Calculated properties

Formula  Space group  Case  Theory  Remark  Defect formation enthalpy ΔH<sub>f</sub> [eV]
Ir<sub>2</sub>NbW  Pmmm, No. 47  neutral V<sub>W</sub>, supercell size: 32 atoms, reference: pure elements  HSE06  doubtful: it includes the strain energy of another functional's geometry  3.40
TaPt2S3Se3  P3m1  neutral O interstitial, 36-atom cell, from the pure elements  SevenNet-0 (machine-learned potential)  doubtful: it includes the strain energy of another functional's geometry  -0.07
SbSc<sub>4</sub>Te<sub>3</sub>  Cmmm, No. 65  neutral V<sub>Sb</sub>, supercell size: 32 atoms, reference: pure elements  PET-OMat-S (machine-learned potential)  -  2.47
CsFe2S3  C2/m  neutral S vacancy (6-fold site), 24-atom cell, from the pure elements  r2SCAN  doubtful: it includes the strain energy of another functional's geometry  2.41
Hf<sub>2</sub>N<sub>6</sub>Ti<sub>3</sub>V  Pm, No. 6  neutral vanadium-on-titanium antisite (site 1 of 3), supercell size: 24 atoms, reference: pure elements  MACE-MPA-0 (machine-learned potential)  -  1.47
Mo2SSe2Te  P-6m2  neutral Mo-on-Se antisite (site 1 of 2), 36-atom cell, from the pure elements  MACE-MPA-0 (machine-learned potential)  doubtful: it includes the strain energy of another functional's geometry  3.72
Au<sub>3</sub>Pd<sub>12</sub>Sb  P4/mmm, No. 123  neutral V<sub>Pd</sub> (site 4 of 5), supercell size: 32 atoms, reference: pure elements  GAM  doubtful: it includes the strain energy of another functional's geometry  0.95
CuHf<sub>4</sub>Zn<sub>3</sub>  P4/mmm, No. 123  neutral V<sub>Zn</sub> (site 2 of 2), supercell size: 32 atoms, reference: pure elements  SevenNet-0 (machine-learned potential)  -  1.63
Bi<sub>2</sub>IrMg<sub>6</sub>  P31m, No. 157  neutral Bi<sub>Mg</sub> (9-fold site), supercell size: 27 atoms, reference: pure elements  mBEEF  doubtful: it includes the strain energy of another functional's geometry  0.57
SbSc<sub>5</sub>Te<sub>5</sub>  P-1, No. 2  neutral Te<sub>Sc</sub> (site 2 of 3), supercell size: 33 atoms, reference: pure elements  r2SCAN  -  3.22
PdZn<sub>7</sub>  Fm-3m, No. 225  neutral Pd<sub>Zn</sub> (next to 2 Pd and 10 Zn), 32-atom supercell, Pd-rich conditions  r²SCAN+rVV10  doubtful  -1.61
ordered Ge<sub>2.75</sub>Si<sub>0.25</sub>C  Pm, No. 6  neutral V<sub>Ge</sub> (site 7 of 11), supercell size: 48 atoms, reference: pure elements  AM05  doubtful: it includes the strain energy of another functional's geometry  -0.15
cubic O<sub>3</sub>SrTi  Pm-3m, No. 221  neutral Li<sub>i</sub>, supercell size: 40 atoms, reference: pure elements  r2SCAN  doubtful: the cell's symmetry or starting geometry may have kept it from a lower structure  0.93
Cr<sub>5</sub>Mo<sub>4</sub>  I4/mmm, No. 139  neutral V<sub>Mo</sub>, 27-atom supercell, Mo-rich conditions  PET-MAD-S 1.6 (machine-learned potential)  -  2.79
InMgPd<sub>14</sub>  P4/mmm, No. 123  neutral In<sub>Pd</sub> (site 4 of 5), supercell size: 32 atoms, reference: pure elements  rev-vdW-DF2  doubtful: it includes the strain energy of another functional's geometry  -0.41
Cu<sub>6</sub>InZn<sub>6</sub>  C2/m, No. 12  neutral In<sub>Cu</sub> (site 2 of 2), supercell size: 26 atoms, reference: pure elements  PBEsol  doubtful  1.32
GeIn<sub>2</sub>MgO<sub>6</sub>  R3, No. 146  neutral V<sub>Mg</sub>, supercell size: 40 atoms, reference: pure elements  PBEsol  -  8.72
Co<sub>5</sub>MoNbW  Amm2, No. 38  neutral V<sub>Nb</sub>, supercell size: 32 atoms, reference: pure elements  HSE06  doubtful: it includes the strain energy of another functional's geometry  1.00
MgMn<sub>2</sub>O<sub>6</sub>Sn  R3, No. 146  neutral V<sub>Mn</sub> (site 1 of 2), supercell size: 40 atoms, reference: pure elements  r2SCAN  -  3.98
AgF<sub>4</sub>Mg  P2<sub>1</sub>/c, No. 14  neutral Mg<sub>Ag</sub>, supercell size: 24 atoms, reference: pure elements  MACE-MPA-0 (machine-learned potential)  -  -6.87
ordered Cd<sub>0.75</sub>Zn<sub>0.25</sub>S<sub>0.25</sub>Te<sub>0.75</sub>  Amm2, No. 38  neutral V<sub>Te</sub> (next to 3 Cd and 1 Zn), supercell size: 32 atoms, reference: pure elements  r²SCAN+SOC  doubtful: it includes the strain energy of another functional's geometry  1.90
IrMg<sub>4</sub>PtSi<sub>2</sub>  P-6m2, No. 187  neutral V<sub>Si</sub> (next to 3 Pt), supercell size: 32 atoms, reference: pure elements  HSE06  doubtful: it includes the strain energy of another functional's geometry  1.89
NiRu<sub>6</sub>Ta<sub>5</sub>  Immm, No. 71  neutral V<sub>Ru</sub> (next to 1 Ni, 5 Ru and 7 Ta), supercell size: 24 atoms, reference: pure elements  PBEsol  -  1.96
ordered Mg<sub>0.25</sub>Hg<sub>0.25</sub>Zn<sub>0.5</sub>Te  R3m, No. 160  neutral V<sub>Zn</sub> (site 2 of 2), supercell size: 32 atoms, reference: pure elements  PBEsol  -  2.14
In<sub>9</sub>Mg<sub>2</sub>Sr  P4/mmm, No. 123  neutral Sr<sub>Mg</sub>, supercell size: 24 atoms, reference: pure elements  LDA  doubtful: it includes the strain energy of another functional's geometry  -1.34
C<sub>8</sub>Si<sub>7</sub>Ti  Cm, No. 8  neutral V<sub>Si</sub> (site 2 of 7), supercell size: 32 atoms, reference: pure elements  LDA  doubtful: it includes the strain energy of another functional's geometry  5.69
AuCdCsSe<sub>2</sub>  C2/m, No. 12  neutral V<sub>Cd</sub>, supercell size: 30 atoms, reference: pure elements  MACE-MPA-0 (machine-learned potential)  -  1.68
AgInSn  P2/m, No. 10  neutral In<sub>Sn</sub>, supercell size: 24 atoms, reference: pure elements  PET-MAD-S 1.6 (machine-learned potential)  -  -0.20
In3AlN3As  P3m1  neutral N vacancy (site 3 of 3), 32-atom cell, from the pure elements  r²SCAN-L  doubtful: it includes the strain energy of another functional's geometry  2.31
CaIrNi  C2/m, No. 12  neutral Ir<sub>Ni</sub>, supercell size: 36 atoms, reference: pure elements  PBEsol  -  -0.30
AsCaLaSe  R3m, No. 160  neutral V<sub>Ca</sub>, supercell size: 28 atoms, reference: pure elements  r2SCAN  -  5.76
LaMg<sub>2</sub>Si<sub>2</sub>  P4/mmm, No. 123  neutral Si<sub>i</sub>, supercell size: 40 atoms, reference: pure elements  MS1  doubtful: it includes the strain energy of another functional's geometry  2.61